We ran DFT-r2SCAN on an In atom (bonded to 5 O and 1 H; to 6 O without the defect; 1.89 Å from the defect) at an O vacancy with one H 2.5 Å away (charge -1; as H on metal; the missing O was bonded to 2 In, 1 Ga and 1 Zn; the metals nearest to the vacant site are In at 1.8 Å, In at 1.9 Å, In at 2.7 Å, In at 3.3 Å and Ga at 3.6 Å) in amorphous mixed oxide of indium, gallium and zinc in the atomic proportions 5:1:3 (remark: not checked against measurements; a learned potential made the glass; it may ionize in a larger cell; metals trap two of the electrons, and in HSE06 such forms are almost never as stable as charge +1; without the cell's charged background, about 0.2 eV higher per unit of positive charge; with the core hole its sign may differ) and found that its initial-state In 1s core-level binding energy shift relative to the In average in the defect-free film is 0.50 eV and its In 1s binding energy shift in the initial-state approximation, relative to the same atom without the defect is 0.12 eV. We ran DFT-r2SCAN on an In atom (bonded to 5 O; 3.37 Å from the defect) at an O vacancy with one H 3.9 Å away (charge -1; as H on metal; the missing O was bonded to 2 In and 1 Zn; the metals nearest to the vacant site are Ga at 1.1 Å, Zn at 1.8 Å, Zn at 2.0 Å, In at 3.3 Å and Zn at 3.4 Å) in amorphous mixed oxide of indium, gallium and zinc in the atomic proportions 3:1:1 (remark: not checked against measurements; a learned potential made the glass; it may ionize in a larger cell; metals trap two of the electrons, and in HSE06 such forms are almost never as stable as charge +1; without the cell's charged background, about 0.2 eV higher per unit of positive charge; with the core hole its sign may differ) and found that its initial-state In 1s core-level binding energy shift relative to the In average in the defect-free film is 0.10 eV and its In 1s binding energy shift in the initial-state approximation, relative to the same atom without the defect is -0.02 eV. We ran DFT-r2SCAN on an In atom (bonded to 6 O; 3.07 Å from the defect) at an O vacancy holding two H (charge 0; as two H on metals; the missing O was bonded to 3 In; nearest metals In at 1.8 Å, In at 2.3 Å, In at 2.4 Å, In at 3.1 Å and In at 3.3 Å) in amorphous indium-zinc oxide (5:1 In:Zn) (remark: not checked against measurements; a learned potential made the glass; with the core hole its sign may differ) and found that its initial-state In 1s core-level binding energy shift relative to the In average in the defect-free film is -0.02 eV and its In 1s binding energy shift in the initial-state approximation, relative to the same atom without the defect is 0.03 eV. When an In atom (bonded to 5 O; 2.83 Å from the defect) at interstitial H (charge -1; as H on metal; nearest metals Zn at 1.6 Å, In at 1.9 Å, In at 2.8 Å, Ga at 3.1 Å and In at 3.4 Å) in amorphous mixed oxide of indium, gallium and zinc in the atomic proportions 3:2:1 is calculated with DFT-r2SCAN (remark: not checked against measurements; a learned potential made the glass; usually not the lowest form at this charge; includes a lasting rearrangement of the glass; without the cell's charged background, about 0.2 eV higher per unit of positive charge; with the core hole its sign may differ), the initial-state In 1s core-level binding energy shift relative to the In average in the defect-free film is 0.00 eV and the In 1s binding energy shift in the initial-state approximation, relative to the same atom without the defect is 0.40 eV. We ran DFT-r2SCAN on an In atom (bonded to 5 O; to 6 O without the defect; 2.65 Å from the defect) at an O vacancy holding two H (charge +2; as one H on metal and a hydroxyl; the missing O was bonded to 3 In and 1 Zn; nearest metals Zn at 1.7 Å, In at 2.0 Å, In at 2.6 Å, In at 3.0 Å and In at 3.6 Å) in amorphous indium-zinc oxide (1:3 In:Zn) (remark: not checked against measurements; a learned potential made the glass; without the cell's charged background, about 0.2 eV higher per unit of positive charge; with the core hole its sign may differ) and found that its initial-state In 1s core-level binding energy shift relative to the In average in the defect-free film is 0.14 eV and its In 1s binding energy shift in the initial-state approximation, relative to the same atom without the defect is 0.15 eV. When an In atom (bonded to 6 O; to 5 O without the defect; 3.45 Å from the defect) at an O vacancy with one H 3.8 Å away (charge -1; as H on metal; the missing O was bonded to 3 In; the metals nearest to the vacant site are In at 1.8 Å, In at 1.9 Å, In at 2.2 Å, In at 3.5 Å and In at 3.5 Å) in a-In2O3 is calculated with DFT-r2SCAN (remark: not checked against measurements; a learned potential made the glass; it may ionize in a larger cell; metals trap two of the electrons, and in HSE06 such forms are almost never as stable as charge +1; without the cell's charged background, about 0.2 eV higher per unit of positive charge; with the core hole its sign may differ), the initial-state In 1s core-level binding energy shift relative to the In average in the defect-free film is -0.10 eV and the In 1s binding energy shift in the initial-state approximation, relative to the same atom without the defect is -0.11 eV. We ran DFT-r2SCAN on an In atom (bonded to 6 O; 3.74 Å from the defect) at an O vacancy holding one H (charge +1; as H on metal; the missing O was bonded to 2 Ga and 1 Zn; nearest metals Ga at 1.7 Å, Zn at 2.1 Å, Ga at 2.8 Å, Zn at 2.9 Å and In at 3.4 Å) in amorphous mixed oxide of indium, gallium and zinc in the atomic proportions 2:1:2 (remark: not checked against measurements; a learned potential made the glass; includes a lasting rearrangement of the glass; without the cell's charged background, about 0.2 eV higher per unit of positive charge; with the core hole its sign may differ) and found that its initial-state In 1s core-level binding energy shift relative to the In average in the defect-free film is -0.09 eV and its In 1s binding energy shift in the initial-state approximation, relative to the same atom without the defect is 0.56 eV. When an In atom (bonded to 6 O; 2.29 Å from the defect) at an O vacancy (charge +2; the missing O was bonded to 4 In; nearest metals In at 2.0 Å, In at 2.2 Å, In at 2.3 Å, In at 2.3 Å and Ga at 3.4 Å) in amorphous mixed oxide of indium, gallium and zinc in the atomic proportions 10:1:1 is calculated with DFT-r2SCAN (remark: not checked against measurements; a learned potential made the glass; without the cell's charged background, about 0.2 eV higher per unit of positive charge; with the core hole its sign may differ), the initial-state In 1s core-level binding energy shift relative to the In average in the defect-free film is -0.43 eV and the In 1s binding energy shift in the initial-state approximation, relative to the same atom without the defect is -0.30 eV. We ran DFT-r2SCAN on an In atom (bonded to 5 O; 2.93 Å from the defect) at interstitial H (charge -1; as a hydroxyl; nearest metals Ga at 2.4 Å, Ga at 2.5 Å, Ga at 2.5 Å, In at 2.9 Å and Ga at 3.2 Å) in amorphous indium-gallium oxide (1:2 In:Ga) (remark: not checked against measurements; a learned potential made the glass; metals trap two of the electrons, and in HSE06 such forms are almost never as stable as charge +1; without the cell's charged background, about 0.2 eV higher per unit of positive charge; with the core hole its sign may differ) and found that its initial-state In 1s core-level binding energy shift relative to the In average in the defect-free film is 0.28 eV and its In 1s binding energy shift in the initial-state approximation, relative to the same atom without the defect is -0.25 eV. We ran DFT-r2SCAN on an In atom (bonded to 6 O; 3.94 Å from the defect) at an O vacancy holding one H (charge +1; as H on metal; the missing O was bonded to 2 Ga; nearest metals Ga at 1.8 Å, Ga at 2.4 Å, Zn at 2.7 Å, Ga at 2.9 Å and Zn at 3.0 Å) in amorphous mixed oxide of indium, gallium and zinc in the atomic proportions 1:4:1 (remark: not checked against measurements; a learned potential made the glass; without the cell's charged background, about 0.2 eV higher per unit of positive charge; with the core hole its sign may differ) and found that its initial-state In 1s core-level binding energy shift relative to the In average in the defect-free film is 0.37 eV and its In 1s binding energy shift in the initial-state approximation, relative to the same atom without the defect is 0.07 eV. We ran DFT-r2SCAN on an In atom (bonded to 5 O; 3.98 Å from the defect) at an O vacancy with one H 2.1 Å away (charge -1; as H on metal; the missing O was bonded to 2 In, 1 Ga and 1 Zn; the metals nearest to the vacant site are In at 1.3 Å, In at 2.1 Å, Ga at 2.3 Å, Zn at 2.7 Å and Ga at 3.4 Å) in amorphous InGaZnO4 (cooled at 3 K/ps) (remark: not checked against measurements; a learned potential made the glass; metals trap two of the electrons, and in HSE06 such forms are almost never as stable as charge +1; without the cell's charged background, about 0.2 eV higher per unit of positive charge; with the core hole its sign may differ) and found that its initial-state In 1s core-level binding energy shift relative to the In average in the defect-free film is -0.12 eV and its In 1s binding energy shift in the initial-state approximation, relative to the same atom without the defect is 0.12 eV. We ran DFT-r2SCAN on an In atom (with a share of the trapped electrons; neighbours O at 2.17, 2.25, 2.26 and 2.42 Å; nearest metal Zn at 2.65 Å; 3.68 Å from the defect) at an O vacancy holding one H (charge -1; as H on metal; the missing O was bonded to 3 In and 1 Zn; nearest metals In at 2.0 Å, In at 2.1 Å, Zn at 2.4 Å, Zn at 3.2 Å and Zn at 3.2 Å) in amorphous In-Ga-Zn oxide (In:Ga:Zn = 2:1:3) (remark: not checked against measurements; a learned potential made the glass; it may ionize in a larger cell; metals trap two of the electrons, and in HSE06 such forms are almost never as stable as charge +1; includes a lasting rearrangement of the glass; without the cell's charged background, about 0.2 eV higher per unit of positive charge; with the core hole its sign may differ) and found that its initial-state In 1s core-level binding energy shift relative to the In average in the defect-free film is 0.08 eV and its In 1s binding energy shift in the initial-state approximation, relative to the same atom without the defect is -0.02 eV.